HSE06 hybrid DFT predicts that Fe_Mg in periclase (MgO) (charge -1, spin 3/2, about D2h symmetry, nucleus: Mg with 6 O at 2.01 to 2.11 Å, 4.23 Å from the atom with the most spin, mean of 2 alike) (remark: the isotropic part lacks core polarization) has an isotropic ²⁵Mg hyperfine coupling a of -0.66 MHz and an axial ²⁵Mg hyperfine coupling b (A∥ = a + 2b) of -0.10 MHz.